LiAlO₂ (P3m1)
functional: GGA-PBEsol
heat of formation: -2.52 eV/atom
measured: LiAlO2 (phase not stated): formation enthalpy = -1188.7 kJ/mol (298 K)

CrMnTe₂ (R3m)
functional: BLYP
net magnetic moment μ: 2.25 μB per atom

Cd3Cu3P4 (P-42m)
functional: PET-OMat-S (machine-learned potential)
elastic tensor component C11: 103.5 GPa
elastic tensor component C12: 57.34 GPa
elastic tensor component C13: 54.97 GPa
elastic tensor component C33: 97.55 GPa
elastic tensor component C44: -5.79 GPa

defect chalcopyrite CdAl2S4 (I-4), +2% biaxial strain in the (110) plane, other dimensions held
functional: GGA-PBEsol
strain energy Es: 4.899 meV/atom
mean biaxial stress (tension positive): 1.857 GPa

SnSi₆C₇ (R3m), at 2 GPa
functional: GGA-PBE
computed min. direct gap: 2.313 eV

RuPdSi4 (R-3m), +1% biaxial strain in the (0001) plane
functional: GGA-PBE
relative change in the (0001) interplanar spacing: -1.424 %

rhombohedral perovskite LaGaO₃, -0.75% uniaxial strain along [0001]
functional: GGA-PBE
strain energy Es: 0.521 meV/atom
uniaxial stress (+ tensile, − compressive): -1.840 GPa

Ni₂SeS (P6̄m2), +5.4% shear strain between [1-100] and [0001]
functional: rSCAN
remark: doubtful: the average over energy may be far from the value at the Fermi level itself, and can even change the other way
density of states N(E) averaged over approximately EF ± 0.2 eV: 0.633 states/eV per atom